Computed values

LaCo6As4 (P-6m2); r²SCAN; energy of formation: -0.32 eV/atom
Sc8IrIn2 (Immm), Ir-193 Mossbauer data; r²SCAN; isomer shift against Ir metal (Ir): 2.30 mm/s
LiMnP3O9 (P2_12_12_1); r2SCAN+U; field gradient Vzz (Li): 0.107 ×10²¹ V/m²; field gradient's asymmetry (Li): 0.65; quadrupole coupling size (Li): 0.104 MHz; highest NQR line (Li): 0.055 MHz; field gradient Vzz (Mn): -0.79 ×10²¹ V/m²; field gradient's asymmetry (Mn): 0.07
Mg14MnCrO16 (Pmmm); r2SCAN+U; energy above hull: 48 meV/atom; density: 3.83 g/cm³
Ca2Au2InAl3 (Cm); r²SCAN; electrons per atom (filled shells, Au 5d): 9.6; band centre from the Fermi level (filled shells, Au 5d): -5.58 eV; electrons per atom (filled shells, In 5s): 1.3; band centre from the Fermi level (filled shells, In 5s): -5.81 eV; electrons per atom (filled shells, In 5p): 2.6; band centre from the Fermi level (filled shells, In 5p): -2.85 eV
β-Ca2(SO4)2·H2O; r²SCAN; energy above hull: 25 meV/atom; cohesive energy: 4.78 eV/atom; density: 2.68 g/cm³; vs experiment: CaSO4(H2O)0.5 (alloy, bassanite, C2): density = 2.74 g/cm³ (synthetic hemihydrate)
Ca5MgAu6 (Immm); r²SCAN; resistivity times mean free path along worst axis: 16.7 ×10⁻¹⁶ Ω m²
CsTlHgBr4 (P2_1/m); r2SCAN+rVV10; mean Bader charge (Cs): 0.86 e; mean Bader charge (Tl): 0.70 e; mean Bader charge (Hg): 0.65 e; mean Bader charge (Br): -0.55 e
Ca3MnO4 (Cmmm); HSE06; computed least direct gap: 4.69 eV
Sr3Zn4Si4 (Immm); r²SCAN; unscreened plasma energy of free electrons: 3.07 eV; least unscreened plasma energy over polarisations: 1.31 eV; lowest plasmon: 12.92 eV; sunlight absorbed by an opaque piece: 55 %; daylight through a 10 nm film: 27 %; width of hyperbolic range: 0.32 eV
perovskite KNiF3 (Pm-3m); r2SCAN+U; elastic constant (C11): 165 GPa; elastic constant (C12): 46.3 GPa; elastic constant (C44): 38.9 GPa
ordered Mg0.5Zn0.5Te (P-4m2); r2SCAN + SOC; valence split off energy: 0.84 eV; valence spin splitting: 0.00 meV; conduction spin splitting: 0.00 meV; conduction spin splitting coefficient α: 0.10 eV Å
CuMnInTe3 (Cm); r2SCAN+rVV10; mean Bader basin volume (Cu): 17.2 Å³; mean Bader basin volume (Mn): 17.2 Å³; mean Bader basin volume (In): 24.4 Å³; mean Bader basin volume (Te): 40.6 Å³
MoMn4Zn (F-43m); r²SCAN; log moment slope with log volume: 2.45; hydrostatic bulk modulus: 120 GPa
Rb2NaTlP2 (Ibam); r2SCAN+rVV10; hole mass (along a): 0.49 m_e; hole mass (along c): 1.1 m_e; hole mass (along b): 6.2 m_e
Ti3NS3 (P2_1/m); r²SCAN; plasma frequency: 2.27 eV; rms Fermi velocity: 2.59 ×10⁵ m/s; resistivity times mean free path: 26.5 ×10⁻¹⁶ Ω m²; lowest plasma frequency: 0.76 eV; highest plasma frequency: 3.52 eV; resistivity times mean free path along best axis: 12.4 ×10⁻¹⁶ Ω m²